r2SCAN gives Cd2ZnO3 (space group Imm2) a rms displacement at 298 K (Cd, a) of 0.117 Å, a rms displacement at 298 K (Cd, b) of 0.113 Å, a rms displacement at 298 K (Cd, c) of 0.119 Å, a rms displacement at 298 K (Zn, a) of 0.107 Å, a rms displacement at 298 K (Zn, b) of 0.099 Å and a rms displacement at 298 K (Zn, c) of 0.107 Å. r2SCAN gives non-crystalline Ni–Ta–Si (68 at.% Ni, 5 at.% Ta and 27 at.% Si) (remark: a learned potential made the glass; the density missed its lab check) a Young's modulus of 131.134 GPa. r²SCAN with spin–orbit coupling predicts that Na2PbVCl6 (space group #146) has a magnetic anisotropy constant of -0.0044 MJ/m³ and a magnetic anisotropy energy of -0.0069 meV per magnetic atom. r²SCAN with HSE06 band edges predicts that a V_H center in Pb(OH)I (space group #62) (remark: further charges may be stable) has a transition level above valence band (+1/-1) of 0.57 eV and a transition level below conduction band (+1/-1) of 3.11 eV. r2SCAN gives CoRhTeO6 (space group P-31c) a Curie temperature of 45 K, a mean field temperature of 58 K, a Curie Weiss temperature of 58 K, a magnon bandwidth of 13 meV, a spin wave stiffness of 50 meV Å² and an exchange stiffness of 0.81 pJ/m. r²SCAN shifted to the HSE06 gap gives Fr2CuF8 (space group #139) a refractive index at 589 nm (across c) of 1.71 and a refractive index at 589 nm (along c) of 2.01. r2SCAN gives Si (space group #206) (T = 600 K) a median free path (heat carriers) of 81 nm, a median speed (heat carriers) of 4.2 km/s and a median lifetime (heat carriers) of 19 ps. r²SCAN+rVV10 shifted to the HSE06 gap gives C15H19NO (space group #2) a Abbe number of 14.